Calculated properties

| Compound | System | Theory | Remark | Quadrupole coupling C_Q of ¹¹⁵In [MHz] |
|---|---|---|---|---|
| am-In2O3 | In atom (bonded to 5 O at 2.10 to 2.20 Å), quenched structure 2, no defects | r²SCAN with semicore states | such values missed their lab check, which had only other elements; a learned potential made the glass; the sign means little, as η is near 1 | 221 |
| a-InGaZnO4 obtained at a quenching rate of 270 K ps⁻¹ | In atom (bonded to 6 O at 2.12 to 2.32 Å), quenched structure 7, no defects | HSE06 on r²SCAN geometries | such values missed their lab check, which had only other elements; a learned potential made the glass | 224 |